First-principles data

| crystal | symmetry | system | functional | remark | result |
|---|---|---|---|---|---|
| manganese phosphorus trisulfide | C2/m | isolated sheet, 1L nanosheet | r2SCAN+rVV10 | not the ground state | formation energy -0.7 eV atom⁻¹ |
| CdAl2SnO6 | P-3m1 | - | HSE03 | - | calculated gap between the highest occupied and lowest unoccupied levels 0.070 eV |
| Lu2NbVO8 | I-4 | - | PBEsol | - | unit-cell parameter a 5.047 Å; c 10.83 Å |
| tetrapalladium sulfide | P-42_1c | (100) slab, 7.7 Å thick film | r²SCAN | - | average nearest-neighbor distance 2.285 Å; film thickness (nucleus to nucleus) 6.731 Å; separation of the closest pair of atoms 2.237 Å |
| NaNO2 | Imm2 | (110) surface, 6.1 Å film | r²SCAN | - | E_surf 0.2 J/m^2 |
| ordered Hf0.5Ti0.5O2 | I-4m2 | (100) slab, 7.8 Å thick film | PBEsol | - | ionization potential 6.9 eV |
| NbVC | P3m1 | - | LDA | - | cell volume per atom 12 Å3/atom |
| YScInN3 | Imm2 | (010) slab, 4.7 Å thick film | PET-OMat-S (machine-learned potential) | - | E_surf 0.8 J/m^2 |